Simulation summary

diamond-cubic germanium, (Sn_Ge + O_i) complex by DFT-HSE06 → net spin moment at charge 0 0 μ_B
MAX-phase Ti2GaC, neutral V_C center, carbon-rich environment by DFT-r2SCAN → formation energy before relaxation 3.51 eV, ΔM_tot 0.0 μ_B
Al2 O7 Si2 in C2/c, monoclinic, N_O center, site (0.22, 0.27, 0.37), multiplicity 8, Wyckoff letter f by r²SCAN with HSE06 band edges (remark: further charges may be stable) → (0/-) acceptor level above the valence band 2.98 eV, (0/-) acceptor level below the conduction band 4.21 eV
RTP (rubidium titanyl phosphate), Ba_Rb center, Wyckoff 4a (0.12, 0.78, 0.25), at the chemical potential limit that most favors the defect by r²SCAN with HSE06 band edges (remark: further charges may be stable) → defect formation energy E^f for a mid-gap Fermi level -1.31 eV
Al1 Cu2 Ga1 Se4 in I-42m, tetragonal, electron self-trapping by DFT-r2SCAN (remark: no self-trapped carrier was found) → energy gain of the trapped state over the delocalized state 0.00 eV
antiperovskite Co3ZnC, (110) slab, terminated by CoZnC over 2 Co and, on the other side, terminated by 2 Co over CoZnC by DFT-r2SCAN → average surface energy 2.29 J m⁻², mean tensile surface stress τ (in-plane average) 1.5 N/m
rhodium(III) sulfide in Pbcn, orthorhombic, (100) slab, terminated by S over Rh by DFT-r2SCAN → direction-averaged surface stress (tensile positive) 0.0 N/m
Cd3 Hg1 Te4 in I-42m, tetragonal, Er_Hg center, growth conditions giving the lowest defect formation energy by r²SCAN+rVV10 with HSE06 band edges → defect formation energy E^f for a mid-gap Fermi level 1.03 eV
B1 Ba1 Fe1 in P4/nmm, tetragonal by r²SCAN+rVV10 → magnetic moment 0.00 μB per atom
olivine-type Mg2SiSe4, Si_Se center, 8d site (0.17, 0.52, 0.25) by DD-RSH-CAM (remark: further charges may be stable) → (4+/2+) transition level above the valence band 0.49 eV, (4+/2+) transition level below the conduction band 3.08 eV, (2+/+) double donor level above the valence band 1.55 eV, (2+/+) double donor level below the conduction band 2.01 eV, (+/0) donor level above the valence band 1.74 eV, (+/0) donor level below the conduction band 1.83 eV
thortveitite (scandium disilicate) in C2/m, monoclinic, H_i center by DFT-HSE06 → (+/-) transition level above the valence band 4.62 eV, (+/-) transition level below the conduction band 1.77 eV
Sc1 Ti2 in Cmcm, orthorhombic, (100) slab, terminated by Ti over Ti by DFT-r2SCAN → work function Φ 3.37 eV
hexagonal cadmium telluride, In_Cd center by DFT-HSE06 → (+/0) donor level above the valence band 1.60 eV, (+/0) donor level below the conduction band 0.01 eV [experiment: CdTe (F-43m): defect level below the conduction band 14 meV, or 0.014 eV (for In, donor), defect level below the conduction band 0.01 eV (for In, donor, electrical measurements)]
Nd2(C2O4)3·6H2O in P-1, triclinic, (001) slab, terminated by H over CO by r²SCAN+rVV10 → work function Φ 2.43 eV
Ge1 In2 Se1 in I-42d, tetragonal, Se_Ge center by DFT-HSE06 (remark: further charges may be stable) → (2+/+) double donor level above the valence band 0.48 eV, (2+/+) double donor level below the conduction band 0.01 eV, (+/0) donor level above the valence band 0.49 eV, (+/0) donor level below the conduction band 0.00 eV
Cu1 Lu1 S2 in P3m1, trigonal, (10-12) slab, terminated by S over Cu, from the bulk band edges by DFT-r2SCAN → EA 3.25 eV
β-yttrium fluoride, (101) slab, terminated by F over F by DFT-r2SCAN → calculated band gap at the surface 7.69 eV
Al7 Ga1 O12 in R-3, rhombohedral, Mg_Ga center by DD-RSH-CAM (remark: further charges may be stable) → full width at half maximum of the emission band at room temperature for electron capture at charge 0 0.89 eV
clinopyroxene CaMgGe2O6, V_Ge center by r²SCAN with HSE06 band edges → ZPL energy for hole capture by the -1 charge state 2.72 eV, Franck–Condon relaxation energy on hole trapping by the -1 charge state 1.40 eV, average phonon energy ⟨ħω⟩ for hole trapping at a defect of charge -1 56 meV, lower limit of the Huang-Rhys parameter for hole capture at q = -1 25.2, classical NMP hole-capture barrier (initial charge state -1) 0.31 eV, luminescence peak if a centre of charge -1 captures a hole radiatively 1.32 eV
B1 Ca2 H1 N2 in Pnma, orthorhombic, (100) slab, terminated by Ca over H by DFT-r2SCAN → lowest empty surface level below the bottom of the conduction band 1.35 eV, direction-averaged surface stress (tensile positive) -0.7 N/m
Au2 Ge1 S3 in Cmc2_1, orthorhombic, neutral V_Ge center, germanium-rich environment by r²SCAN+rVV10 → formation energy before relaxation 4.61 eV, ΔM_tot 0.0 μ_B
B1 Bi1 Se4 Sr1 in C2/m, monoclinic by DFT-HSE06 → calculated single-layer band gap 2.61 eV
N10 Si7 Sr1 in Pc, monoclinic, C_N center, at (0.63, 0.13, 0.3), Wyckoff 2a by DFT-HSE06 → (3+/2+) triple donor level above the valence band 0.81 eV, (3+/2+) triple donor level below the conduction band 4.52 eV, (2+/+) double donor level above the valence band 0.90 eV, (2+/+) double donor level below the conduction band 4.43 eV, (+/0) donor level above the valence band 1.16 eV, (+/0) donor level below the conduction band 4.16 eV
zircon-type yttrium orthovanadate, Si_V center by DFT-HSE06 (remark: further charges may be stable) → ZPL of the conduction-band-to-defect transition (initial charge state 0) 3.58 eV, reorganisation energy λ for electron capture by a centre of charge 0 1.32 eV, mean energy of the phonons coupled to electron capture by a center of charge 0 63 meV, lower-bound Huang-Rhys factor for capture of an electron by the defect with charge 0 20.9, configuration-coordinate crossing-point barrier for electron capture by the 0 charge state 0.98 eV, free-to-bound emission peak (radiative electron capture, initial q = 0) 2.27 eV